breakdown of CHCCCC already adsorbed on Al/Ru-terminated RuAl(110) into CHCCC* and adsorbed C; optB88-vdW//rev-vdW-DF2 (remark: the same calculation in rev-vdW-DF2 missed its lab check); barrier height from the adsorbed reactant to the transition state 1.05 eV
a-SiO<sub>2</sub> on a-InGaZnO<sub>4</sub>, In atom (bonded to 5 O at 1.97 to 2.34 Å; 3.1 Å from the defect's centre; 0.4 Å into the amorphous SiO2 from the interface) at an O vacancy with added H and F (charge +2; 0.3 Å into the amorphous InGaZnO4 from the interface) in a stack; r2SCAN ΔSCF on HSE06 geometries (remark: atoms' shifts narrowly missed their lab check; one small model of the interface; includes a wider rearrangement of the stack; includes this model's interface dipole); ΔE<sub>B</sub>(In 3d) referenced to the average line position inside the a-InGaZnO<sub>4</sub> layer without the defect 0.87 eV
titanium aluminum carbide Ti<sub>2</sub>AlC in P6<sub>3</sub>/mmc, hexagonal, N interstitial (N<sub>i</sub>), NH<sub>3</sub> and H<sub>2</sub> partial pressures of 1 bar each, compound formation neglected; PBEsol on rescaled r2SCAN geometries (remark: not checked against measurements; beyond the dilute limit, so only a formal value); common logarithm of the equilibrium N-to-host atom ratio in solid solution at 100 °C 7.5; common logarithm of the equilibrium N-to-host atom ratio in solid solution at 400 °C 4.5; common logarithm of the equilibrium N-to-host atom ratio in solid solution at 800 °C 3.2
F-covered AlN(0001) (3 F per 4 topmost Al), surface Al atom (bonded to 3 N, and to O of the adsorbate; 1.7 Å below the adsorbate-free surface's top heavy atom) beside intact adsorbed EtOH, adsorbed at an areal density of 1.00/nm²; r2SCAN ΔSCF on r2SCAN+rVV10 geometries (remark: its lab check passed, but had no case like this; the slab has an unscreened polarization field; a bond of the surface opens); relaxation contribution to the Al 2p3/2 chemical shift with respect to the substrate peak 0.25 eV
β-Si3N4(0001) with 6.0 NH2 and 6.0 NH per nm², etch step (*N)2SiF2 + HCl(g) + H2O(g) → (*N)SiClF2 + *NH + H2O(g) (HCl breaking the Si-N back bond, with H2O as the proton's relay; once the site has reacted with 1 HF; the site also has a dative bond to *NH2), 1.50 nm² cell; RPBE//r2SCAN+rVV10 (remark: not checked against measurements; a lower adsorbed state, with the proton already passed, may exist); coadsorption energy E<sub>coads</sub> of both reactant molecules (negative = bound) -0.47 eV
monoclinic Ga<sub>2</sub>O<sub>3</sub>, Be-vacancy pair (Be<sub>Ga</sub>–Va<sub>O</sub>), charge 0, spin 1/2, on the Ga site with 4 O at a mean 1.84 Å and the O site with 3 Ga at a mean 1.91 Å, about Cs symmetry, nucleus: Be with 3 O at 1.56 to 1.59 Å, part of the defect, 3.9 Å from the atom with the most spin; HSE06 (remark: this charge is never the stable one); smallest-magnitude principal ⁹Be hyperfine value 0.17 MHz; ⁹Be hyperfine tensor principal value intermediate in absolute size 0.22 MHz; principal hyperfine value of Be-9, largest in magnitude -0.73 MHz
α-cristobalite SiO2(101) with 4.9 single silanols per nm², Si atom (in C4H12NO3Si; bonded to H, O and N, and to O of the surface) of the adsorbed product of the step O-SiH2(NEt2)* + O3 → O-SiH(NEt2)(OOOH)* (earlier: SiH2(NEt2)2 binds at O-H and loses NEt2 as HNEt2), coverage 0.61 per nm²; r2SCAN on r2SCAN+rVV10 geometries (remark: the product may have lower forms); ground-state QTAIM charge of Si 3.02 e; Q<sub>Bader</sub> of Si (final state, incl. core-hole charge) 2.87 e; adsorbate Bader electron gain in the core-hole state (overstates charge transfer) 0.24
sulfur at the Σ9 (114)[1-10] symmetric tilt grain boundary in bcc tungsten, one segregated atom for every 0.85 nm² of boundary; r2SCAN (remark: only its sign was checked against measurements); free-surface minus interface segregation energy per solute atom (Rice-Wang, negative = embrittling), with the solute at its as-cleaved surface site -1.97 eV; areal change in separation energy caused by the solute, with no solute rearrangement to other sites on the fracture surface -0.37 J/m^2
bare C54-TiSi2(001), N atom (bonded to 2 C and W, and to Ti of the surface) of intact adsorbed W(NtBu)2(NMe2)2, coverage 0.64 per nm²; r2SCAN ΔSCF on r2SCAN+rVV10 geometries (remark: not checked against measurements; the thin slab distorts; the surface is metastable, as it has a lower form; partly dissociated, with a bond stretched by over 18%; a bond of the surface opens); core-level N 1s binding-energy shift (relative to N bonded to 2 C and W in gaseous W(NtBu)2(NMe2)2, after adding the adsorbate-free surface's work function) -1.61 eV; initial-state part of the N 1s shift (relative to N bonded to 2 C and W in gaseous W(NtBu)2(NMe2)2, after adding the adsorbate-free surface's work function) 0.35 eV; final-state (screening) part of the N 1s shift (relative to N bonded to 2 C and W in gaseous W(NtBu)2(NMe2)2, after adding the adsorbate-free surface's work function) -1.96 eV
amorphous HfO<sub>2</sub> bearing 6.7 surface OH per nm², recoil ejection of O from the surface, primary knock-on atom O, 3.17 Å deeper than the outermost atom, 3 O–Hf bonds to the slab, directed along the normal toward vacuum, 1.19 nm² cell, 0 K; r2SCAN molecular dynamics (remark: not checked against measurements; a weaker kick sends it skimming sideways, and might free it in the end; a learned potential made the glass); threshold recoil energy E<sub>th</sub> 12.0 eV; threshold recoil energy / frozen-atom removal energy 1.22
diamond-cubic Ge in Fd-3m, cubic, vacancy-F pair (Va<sub>Ge</sub>–F<sub>i</sub>), global-minimum configuration found for each charge state; HSE06; donor level (+/0) above E<sub>v</sub> 0.11 eV; ∂(ε(+1/0) − E<sub>VBM</sub>)/∂P -11 meV/GPa; shift per unit pressure of the (+1/0) trap depth measured from the conduction band edge, E<sub>C</sub> − E<sub>T</sub> 63 meV/GPa
diffusion of the pair of substitutional Cu and a vacancy on Ta sites along the (0001) twin boundary in WC-type TaN; r2SCAN (remark: not checked against measurements; not relaxed in its magnetic state); segregation energy relative to the same defect in bulk TaN (negative = favourable) -1.35 eV
amorphous InGaZnO4 (cooled at 3 K/ps), O atom (neighbours Ga at 1.95 Å (which has 4 O), Ga at 2.00 Å (4 O), In at 2.07 Å (4 O), Zn at 2.11 Å (5 O); 2.44 Å from the defect) at an O vacancy (charge +2; the missing O was bonded to 2 In, 1 Ga and 1 Zn; nearest metals Zn at 2.0 Å, In at 2.4 Å, Ga at 2.6 Å, In at 2.8 Å and Zn at 3.2 Å), 1 eV broadening, energy scale calibrated to ZnO's measured peak; LAK with a full core hole on r2SCAN geometries (remark: not checked against measurements; a learned potential made the glass); O K-edge absorption cross section at the 1st of 2 peaks 1.04 Mb; cross section at the 2nd of 2 maxima in the O K-edge NEXAFS 0.52 Mb
tungsten vacancy at the silicon/tungsten-terminated (110) face of WSi<sub>2</sub> in the C11b structure, ideal bulk-truncated surface; PBEsol + transition-state theory with r2SCAN vibrations (remark: the same calculation in r2SCAN missed its lab check on pure metals' adatoms; this ideal face wouldn't be stable in equilibrium); log10 of the single-defect diffusivity in the [-110] direction in cm² s⁻¹ at 300 °C -20.7
uncovered Pt(111) surface, reaction Et* + H* → C2H6 (ligand's removal by adsorbed hydrogen; following C2H6 → Et* + H*), surface cell area 1.07 nm²; rev-vdW-DF2//r2SCAN+rVV10 (remark: not checked against measurements; its electronic state is in doubt); ΔE‡ 0.79 eV; backward barrier from the adsorbed products 0.64 eV
P21/c Hf<sub>0.5</sub>Zr<sub>0.5</sub>O<sub>2</sub> with C substituting on 3.12% of anion sites, charge-balanced by O vacancies at 3.12% site concentration, zero pressure, one Hf<sub>16</sub>Zr<sub>16</sub>C<sub>2</sub>O<sub>60</sub> SQS; r2SCAN+rVV10; β angle 99.4 deg; V per cation 34.88 Å3
V_Mo in the near-interface region of amorphous SiO<sub>2</sub> on a MoS<sub>2</sub> monolayer, 3.1 Å into monolayer MoS<sub>2</sub> from interface 2, site bonded to 6 S; TASK (remark: one site in one model; includes a wider rearrangement of the stack; the carrier is trapped on other atoms nearby; not converged with the cell's size; the same calculation in HSE06 missed its lab check); effective U for charge state 0 0.94 eV; effective U for charge state -1 0.53 eV
amorphous ternary oxide containing indium and zinc in a mole ratio of 1 to 3, O atom (bonded to 1 In and 3 Zn; 2.96 Å from the defect) at an O vacancy holding one H (charge +1; as H on metal; the missing O was bonded to 1 In and 3 Zn; nearest metals Zn at 1.8 Å, In at 2.1 Å, Zn at 2.5 Å, Zn at 2.6 Å and Zn at 2.9 Å); LAK on r2SCAN geometries (remark: such values missed their lab check; a learned potential made the glass); ¹⁷O quadrupole coupling constant (C_Q) 3.74 MHz
monoclinic ZrO<sub>2</sub> in P2<sub>1</sub>/c, monoclinic, As-for-Zr substitution (As<sub>Zr</sub>), μ<sub>tot</sub>(q = 0) = 1 μB, μ<sub>tot</sub>(q = -1) = 0 μB; DD-r2SCAN (remark: one charge is never the lowest (negative U); the host also self-traps holes; such values missed their lab check); photoluminescence linewidth at 0 K for recombination of a valence-band hole with the defect in charge state -1 0.47 eV
amorphous ternary oxide containing gallium and zinc in a mole ratio of 5 to 1, Ga atom (neighbours O at 1.87, 1.94, 1.95 and 1.97 Å; H at 1.74 Å; nearest metal Ga at 2.94 Å; 1.74 Å from the defect) at an O vacancy holding one H (charge +1; as H on metal; the missing O was bonded to 3 Ga; nearest metals Ga at 1.8 Å, Ga at 1.8 Å, Ga at 2.0 Å, Zn at 2.9 Å and Ga at 3.0 Å); LAK on r2SCAN geometries (remark: such values missed their lab check; a learned potential made the glass); ⁷¹Ga C_Q 21.6 MHz; quadrupolar asymmetry 0.41
Nb_Ti-doped cubic SrTiO<sub>3</sub> (Pm-3m) at 6.25% Ti-site occupancy (1.0×10^21 cm^-3), neutral dopants arranged periodically, fixed undoped r2SCAN cell, without spin-orbit interaction; LAK on r2SCAN geometries (remark: not checked against measurements; forms that distort the whole host were lower); E<sub>F</sub> − E<sub>C</sub> 0.156 eV
Si–Ge bond scission in aqueous SiH(GeH<sub>3</sub>)<sub>2</sub>-GeH<sub>3</sub>, a molecular model of SiGe, by H2O with the aid of H<sub>3</sub>PO<sub>4</sub>, reactants plus 3 explicit H2O, etchant conc. 1 M, direct non-adduct route; ωB97M-V/SMD//B3LYP-D4 (remark: this method missed its lab check); Gibbs free energy of the reactant complex relative to the separated reactants at 25 °C 29.4 kJ mol⁻¹; Gibbs energy of the first transition state relative to the separated reactants (Si-O forms, Si-Ge breaks and 2 H transfers, 25 °C) 132.7 kJ/mol; Gibbs energy with respect to the infinitely separated reactants of the intermediate with the bond cleaved and a new group attached to the centre at 25 °C 123.2 kJ mol⁻¹; ΔG‡ of TS2 (3 H transfers) measured from the separated reactants at 25 °C 128.2 kJ mol⁻¹; ΔG of the product complex vs. separated reactants (25 °C) -6.2 kJ mol⁻¹
transition state of the gas-phase abstraction Cu(acac)2 + O → Cu(CH3C(O)CHC(CH2)O)(acac) + OH, doublet path; acac: acetylacetonate; ωB97X-D3(BJ); r(C–H) for the bond being broken 1.28 Å; breaking-bond C-H MBO 0.58; distance between the O and H atoms of the bond being made 1.26 Å; forming-bond O-H Mayer BO 0.40
α-As<sub>2</sub>Se<sub>3</sub>, Bi-for-Se substitution (Bi<sub>Se</sub>), 4e Wyckoff site, 2 As neighbours, mean distance 2.45 Å; DD-RSH-CAM (remark: this method missed its lab check on levels); no-phonon line energy for hole trapping by the defect in charge state -1 1.21 eV; reorganization energy for hole capture by the q = -1 defect 0.13 eV; average phonon energy ⟨ħω⟩ for hole trapping at a defect of charge -1 21 meV; lower bound to the Huang-Rhys S factor for hole capture at a centre in charge state -1 6.3; classical hole capture barrier (q = -1) 2.18 eV; peak photon energy emitted if hole capture by the -1 charge state is radiative 1.07 eV